First-principles data

FeKTe2 in C2/c; DFT-r2SCAN; net spin moment: 0.00 μB per atom